At the GGA-PBEsol level, the (20-21) surface of Hf2InC MAX phase (P63/mmc) shows an E_surf of 2.12 J/m².